Computed values

Q: What does PBEsol on rescaled r2SCAN geometries give for a free-standing 2.99 nm thick (0001) film of Ru in P6$_3$/mmc (14 atomic layers, with 7.9 O atoms/nm² adsorbed in an ordered layer on the top face, 300 K, current along [1-100]) (remark: not checked against measurements; a slightly lower magnetic state may exist)?
A: The ballistic electrical conductance per unit width with a rigid -0.2 eV shift of the Fermi level is 51.4 G₀/nm, the ballistic electrical conductance per unit width with a rigid -0.1 eV shift of the Fermi level is 50.6 G₀/nm, the ballistic electrical conductance per unit width with a rigid +0.1 eV shift of the Fermi level is 52.2 G₀/nm and the ballistic electrical conductance per unit width with a rigid +0.2 eV shift of the Fermi level is 52.8 G₀/nm.

Task: estimate the RPBE on rescaled r2SCAN geometries result for a free-standing 4.97 nm thick (111) film of NiSi$_2$ in Fm$\bar{3}$m (48 atomic layers, both faces Si-terminated and cut 0.78 Å above the next Ni layer, 300 K, current along [10-1]) (remark: not checked against measurements).
Answer: ballistic electrical conductance per unit width with a rigid -0.2 eV shift of the Fermi level 29.0 G₀/nm, ballistic electrical conductance per unit width with a rigid -0.1 eV shift of the Fermi level 32.1 G₀/nm, ballistic electrical conductance per unit width with a rigid +0.1 eV shift of the Fermi level 34.0 G₀/nm and ballistic electrical conductance per unit width with a rigid +0.2 eV shift of the Fermi level 35.5 G₀/nm

Q: What does RPBE on rescaled r2SCAN geometries give for a free-standing 1.78 nm thick (111) film of Ir in Fm$\bar{3}$m (8 atomic layers, with 7.8 H atoms/nm² adsorbed in an ordered layer on the top face, 300 K, current along [10-1]) (remark: not checked against measurements)?
A: The ballistic electrical conductance per unit width with a rigid -0.2 eV shift of the Fermi level is 34.0 G₀/nm, the ballistic electrical conductance per unit width with a rigid -0.1 eV shift of the Fermi level is 33.1 G₀/nm, the ballistic electrical conductance per unit width with a rigid +0.1 eV shift of the Fermi level is 31.7 G₀/nm and the ballistic electrical conductance per unit width with a rigid +0.2 eV shift of the Fermi level is 33.6 G₀/nm.

Q: What does r²SCAN give for a free-standing 1.12 nm thick (110) film of Mo in Im$\bar{3}$m (5 atomic layers, 300 K, current along [1-1-1]) (remark: not checked against measurements)?
A: The ballistic conductance per unit width is 19.1 G₀/nm, the ballistic Landauer conductance per cross-sectional area G/A is 1.33 ×10¹⁵ S/m², the ballistic conductance per unit area normalised by its bulk value is 1.10 and the σ/σ$_{bulk}$ (same constant τ) is 0.941.

Q: What does PBEsol on rescaled r2SCAN geometries give for a free-standing 0.8 nm thick (0001) film of MoP in P$\bar{6}$m2 (5 atomic layers, both faces Mo-terminated, with 5.5 N atoms/nm² adsorbed in an ordered layer on the top face, 300 K, current along [1-100]) (remark: not checked against measurements)?
A: The ballistic electrical conductance per unit width with a rigid -0.2 eV shift of the Fermi level is 6.30 G₀/nm, the ballistic electrical conductance per unit width with a rigid -0.1 eV shift of the Fermi level is 5.59 G₀/nm, the ballistic electrical conductance per unit width with a rigid +0.1 eV shift of the Fermi level is 5.16 G₀/nm and the ballistic electrical conductance per unit width with a rigid +0.2 eV shift of the Fermi level is 5.45 G₀/nm.

Task: estimate the RPBE on rescaled r2SCAN geometries result for a free-standing 0.75 nm thick (100) film of RuAl in Pm-3m (5 atomic layers, both faces Al-terminated, with 5.6 O atoms/nm² adsorbed in an ordered layer on the top face, 300 K, current along [010]) (remark: not checked against measurements).
Answer: ballistic electrical conductance per unit width with a rigid -0.2 eV shift of the Fermi level 5.39 G₀/nm, ballistic electrical conductance per unit width with a rigid -0.1 eV shift of the Fermi level 5.69 G₀/nm, ballistic electrical conductance per unit width with a rigid +0.1 eV shift of the Fermi level 4.44 G₀/nm and ballistic electrical conductance per unit width with a rigid +0.2 eV shift of the Fermi level 3.75 G₀/nm

Q: What does r²SCAN give for a free-standing 0.78 nm thick (110) film of Mo3Si in Pm-3n (9 atomic layers, both faces Si-terminated, 300 K, current along [001]) (remark: not checked against measurements)?
A: The ballistic conductance per unit width is 5.29 G₀/nm, the ballistic Landauer conductance per cross-sectional area G/A is 0.527 ×10¹⁵ S/m², the ballistic conductance per unit area normalised by its bulk value is 0.639 and the σ/σ$_{bulk}$ (same constant τ) is 0.370.

Task: estimate the r2SCAN on rescaled PBEsol geometries result for a free-standing 3.05 nm thick (110) film of Pt in Fm$\bar{3}$m (22 atomic layers, 300 K, current along [1-10]) (remark: not checked against measurements).
Answer: ballistic electrical conductance per unit width with a rigid -0.2 eV shift of the Fermi level 70.8 G₀/nm, ballistic electrical conductance per unit width with a rigid -0.1 eV shift of the Fermi level 75.2 G₀/nm, ballistic electrical conductance per unit width with a rigid +0.1 eV shift of the Fermi level 63.6 G₀/nm and ballistic electrical conductance per unit width with a rigid +0.2 eV shift of the Fermi level 53.8 G₀/nm

Q: What does r2SCAN on rescaled PBEsol geometries give for a free-standing 0.8 nm thick (110) film of CoAl in Pm$\bar{3}$m (4 atomic layers, with 8.9 H atoms/nm² adsorbed in an ordered layer on the top face, 300 K, current along [001]) (remark: not checked against measurements)?
A: The ballistic electrical conductance per unit width with a rigid -0.2 eV shift of the Fermi level is 8.64 G₀/nm, the ballistic electrical conductance per unit width with a rigid -0.1 eV shift of the Fermi level is 8.35 G₀/nm, the ballistic electrical conductance per unit width with a rigid +0.1 eV shift of the Fermi level is 6.17 G₀/nm and the ballistic electrical conductance per unit width with a rigid +0.2 eV shift of the Fermi level is 5.71 G₀/nm.

Task: estimate the PBEsol on rescaled r2SCAN geometries result for a free-standing 0.75 nm thick (110) film of CoSi2 in Fm-3m (4 atomic layers, 300 K, current along [001]) (remark: not checked against measurements).
Answer: ballistic electrical conductance per unit width with a rigid -0.2 eV shift of the Fermi level 6.64 G₀/nm, ballistic electrical conductance per unit width with a rigid -0.1 eV shift of the Fermi level 6.34 G₀/nm, ballistic electrical conductance per unit width with a rigid +0.1 eV shift of the Fermi level 7.00 G₀/nm and ballistic electrical conductance per unit width with a rigid +0.2 eV shift of the Fermi level 6.51 G₀/nm

Q: What does RPBE on rescaled r2SCAN geometries give for a free-standing 1.12 nm thick (111) film of RhAl in Pm$\bar{3}$m (13 atomic layers, both faces Al-terminated, 300 K, current along [1-21]) (remark: not checked against measurements)?
A: The ballistic conductance per unit width is 8.34 G₀/nm, the ballistic Landauer conductance per cross-sectional area G/A is 0.570 ×10¹⁵ S/m², the ballistic conductance per unit area normalised by its bulk value is 1.31 and the σ/σ$_{bulk}$ (same constant τ) is 0.906.

Task: estimate the r²SCAN result for a free-standing 0.68 nm thick (100) film of Mo$_3$Al in Pm$\bar{3}$n (5 atomic layers, both faces Al/Mo-terminated, 300 K, current along the more conductive in-plane <100> axis) (remark: not checked against measurements; magnetic here, unlike the bulk, perhaps spuriously; functionals differ widely on its moments).
Answer: ballistic conductance per unit width 6.14 G₀/nm, ballistic Landauer conductance per cross-sectional area G/A 0.699 ×10¹⁵ S/m², ballistic conductance per unit area normalised by its bulk value 1.21, σ/σ$_{bulk}$ (same constant τ) 1.20 and fraction of the ballistic conductance carried by the more conductive spin channel 50 %